Computed values

With PBEsol, we obtain for C2N2Ti3V (space group Cm) ((001) plane strained biaxially by -3.6%, remaining dimensions unchanged) a mean nearest-neighbour distance of 2.024 angstrom, a shortest bond length from V to its first coordination sphere of 1.998 angstrom and a distance from vanadium to the furthest atom in its first coordination sphere of 2.123 angstrom.

Calculations on Ba2O6PbZr (space group P4/mmm) ((110) plane strained biaxially by +1%, remaining dimensions unchanged) with PBE yield a mean nearest-neighbour distance of 2.302 angstrom, a shortest bond length from O to its first coordination sphere of 2.086 angstrom and a distance from oxygen to the furthest atom in its first coordination sphere of 2.207 angstrom.

With PBEsol, we obtain for rutile O2V (space group P42/mnm) ([100] axis strained by +2%, remaining dimensions unchanged) a mean nearest-neighbour distance of 1.911 angstrom, a shortest bond length from V to its first coordination sphere of 1.911 angstrom and a distance from vanadium to the furthest atom in its first coordination sphere of 1.943 angstrom.

With PBE, we obtain for CoF7Li4 (space group F-43m) ((001) plane strained biaxially by +1.5%, remaining dimensions unchanged) (remark: doubtful: the cells may differ in a second way, such as a distortion that only some of them made, so their differences needn't come from the stated change) a mean nearest-neighbour distance of 1.857 angstrom, a shortest bond length from Li to its first coordination sphere of 1.798 angstrom and a distance from lithium to the furthest atom in its first coordination sphere of 1.980 angstrom.

With PBE, we obtain for Mn3O8W (space group C2/m) (in the CrMn3O8 lattice) a mean nearest-neighbour distance of 1.883 angstrom and a mean W-site bond distance (CN = 6) of 1.923 angstrom.

Calculations on BiF2N2V (space group Cmmm) (shear strain of +2.25% between the [001] and [100] directions) with PBE yield a mean nearest-neighbour distance of 1.999 angstrom, a shortest bond length from F to its first coordination sphere of 2.111 angstrom and a distance from fluorine to the furthest atom in its first coordination sphere of 2.111 angstrom.

With PBEsol, we obtain for CoNiRuSi6 (space group P3m1) ((10-10) plane strained biaxially by +1.5%, remaining dimensions unchanged) a mean nearest-neighbour distance of 2.332 angstrom, a shortest bond length from Si to its first coordination sphere of 2.283 angstrom and a distance from silicon to the furthest atom in its first coordination sphere of 3.007 angstrom.

Calculations on ordered Sn0.5Ge0.25Si0.25O2 (space group P2/m) ((001) plane strained biaxially by +4.5%, remaining dimensions unchanged) with PBEsol yield a mean nearest-neighbour distance of 1.941 angstrom, a shortest bond length from O to its first coordination sphere of 1.796 angstrom and a distance from oxygen to the furthest atom in its first coordination sphere of 2.322 angstrom.

Calculations on ordered As2S1.5Te1.5 (space group Immm) (in the Sb4S3Te3 lattice) with LDA (remark: doubtful: a control may not isolate what it is meant to, or may not be quite as described) yield a mean nearest-neighbour distance of 2.643 angstrom and a mean As-site bond distance (CN = 6) of 2.951 angstrom.

Calculations on BC2Ga2 (space group I4/mmm) with PBEsol (remark: doubtful) yield a mean nearest-neighbour distance of 1.705 angstrom.

Calculations on Cl2H4MgO2 (space group C2/m) (shear strain of +2.25% between the [001] and [010] directions) with PBE yield a mean nearest-neighbour distance of 1.370 angstrom, a shortest bond length from Cl to its first coordination sphere of 2.189 angstrom and a distance from chlorine to the furthest atom in its first coordination sphere of 2.224 angstrom.

With PBEsol, we obtain for monoclinic As2Co (shear strain of +3% between the [010] and [001] directions) a mean nearest-neighbour distance of 2.307 angstrom, a shortest bond length from As to its first coordination sphere of 2.274 angstrom and a distance from arsenic to the furthest atom in its first coordination sphere of 2.494 angstrom.

Calculations on As2GeMg (space group I-42d) (in the CdGeAs2 lattice) with r2SCAN yield a mean nearest-neighbour distance of 2.503 angstrom and a mean Mg-site bond distance (CN = 4) of 2.635 angstrom.

With PBEsol, we obtain for ordered GaP0.5As0.5 (space group P3m1) (in the In2PAs lattice) a mean nearest-neighbour distance of 2.564 angstrom and a mean Ga-site bond distance (CN = 4) of 2.591 angstrom.

Calculations on an atomically thin sheet of Cl2NbSSe (in the NbSeSBr2 lattice) with PBEsol yield a mean nearest-neighbour distance of 2.396 angstrom, a thickness between the outermost atoms of 4.296 angstrom and a mean Cl-site bond distance (CN = 2) of 2.615 angstrom.

With LDA, we obtain for OZn ([1-100] axis strained by +2%, remaining dimensions unchanged) a mean nearest-neighbour distance of 1.957 angstrom, a shortest bond length from O to its first coordination sphere of 1.957 angstrom and a distance from oxygen to the furthest atom in its first coordination sphere of 1.963 angstrom.

Calculations on As3PSb4 (space group Pmm2) (in the In4PAs3 lattice) with r2SCAN yield a mean nearest-neighbour distance of 2.653 angstrom and a mean Sb-site bond distance (CN = 4) of 2.736 angstrom.

Calculations on PbHgSeTe (space group P63mc) (+2.4% biaxial strain in the (0001) plane, other dimensions held) with PBE+D3(BJ) yield a mean nearest-neighbour distance of 2.833 angstrom, a shortest bond length from Se to its first coordination sphere of 2.617 angstrom and a distance from selenium to the furthest atom in its first coordination sphere of 2.617 angstrom.

Calculations on Cd2Zn2SeSTe2 (space group P3m1) (on the lattice of Hg2Zn2SeSTe2) with PBEsol yield a mean nearest-neighbour distance of 2.504 angstrom and a mean Cd-site bond distance (CN = 4) of 2.658 angstrom.

Calculations on ordered Sn0.25Si0.75 (space group P3m1) (in the GeSi3 lattice) with PBEsol yield a mean nearest-neighbour distance of 2.324 angstrom and a mean Sn-site bond distance (CN = 4) of 2.452 angstrom.

Calculations on AsHgI2N (space group Amm2) (in the HgPNI2 lattice) with rev-vdW-DF2 yield a mean nearest-neighbour distance of 2.298 angstrom and an average distance from the As site to the atoms in its nearest-neighbour shell of 1.639 angstrom.

With PBEsol, we obtain for Pb2HfTiO6 (space group P4mm) (+1% uniaxial strain along [001], other dimensions held) a mean nearest-neighbour distance of 2.044 angstrom, a shortest bond length from Hf to its first coordination sphere of 1.988 angstrom and a distance from hafnium to the furthest atom in its first coordination sphere of 2.242 angstrom.

Calculations on HfNZr (space group Pm) ((001) plane strained biaxially by +1.5%, remaining dimensions unchanged) with r2SCAN yield a mean nearest-neighbour distance of 2.262 angstrom, a shortest bond length from Hf to its first coordination sphere of 2.241 angstrom and a distance from hafnium to the furthest atom in its first coordination sphere of 2.276 angstrom.

Calculations on rhombohedral KNbO3 (space group R3m) ([11-20] axis strained by -2.4%, remaining dimensions unchanged) with PBE yield a mean nearest-neighbour distance of 2.068 angstrom, a shortest bond length from O to its first coordination sphere of 1.881 angstrom and a distance from oxygen to the furthest atom in its first coordination sphere of 1.907 angstrom.

Calculations on an atomically thin sheet of GeSb2Te4 (+1% uniaxial strain along the shortest lattice vector) with PBE yield a mean nearest-neighbour distance of 2.981 angstrom, a thickness between the outermost atoms of 11.09 angstrom, a shortest bond length from Ge to its first coordination sphere of 2.829 angstrom, a distance from germanium to the furthest atom in its first coordination sphere of 2.843 angstrom and an in-plane lateral strain of -0.237 %.

With PBEsol, we obtain for CoFe8Mn3 (space group R32) ([1-100] axis strained by -2.25%, remaining dimensions unchanged) a mean nearest-neighbour distance of 2.371 angstrom, a shortest bond length from Co to its first coordination sphere of 2.375 angstrom and a distance from cobalt to the furthest atom in its first coordination sphere of 2.422 angstrom.

With rev-vdW-DF2, we obtain for an atomically thin sheet of ordered GeS0.25Se0.25Te0.5 (+0.8% in-plane biaxial strain) a mean nearest-neighbour distance of 2.610 angstrom, a thickness between the outermost atoms of 8.582 angstrom, a shortest bond length from Te to its first coordination sphere of 2.764 angstrom and a distance from tellurium to the furthest atom in its first coordination sphere of 2.824 angstrom.

With PBEsol, we obtain for SnSi7 (space group Cm) (on the lattice of GeSi7) a mean nearest-neighbour distance of 2.325 angstrom and a mean Sn-site bond distance (CN = 4) of 2.496 angstrom.

Calculations on Br3CsMg (space group P63/mmc) (in the CsCdBr3 lattice) with PBE yield a mean nearest-neighbour distance of 2.970 angstrom and a mean Mg-site bond distance (CN = 6) of 2.725 angstrom.

With PBE, we obtain for Cs2N2SeZn3 (space group P6/mmm) (in the Cs2Zn3N2S lattice) a mean nearest-neighbour distance of 2.487 angstrom and a mean Se-site bond distance (CN = 6) of 3.638 angstrom.

Calculations on Ge3N4 (space group Fd-3m) (in the Si3N4 lattice) with PBE yield a mean nearest-neighbour distance of 1.812 angstrom and an average distance from the Ge site to the atoms in its nearest-neighbour shell of 1.866 angstrom.

Calculations on an atomically thin sheet of BrFeNiP with PBEsol yield a mean nearest-neighbour distance of 2.194 angstrom, a thickness between the outermost atoms of 2.778 angstrom, a cell parameter a of 3.469 angstrom, a cell length b of 3.709 angstrom and a mean Ni-site bond distance (CN = 8) of 2.422 angstrom.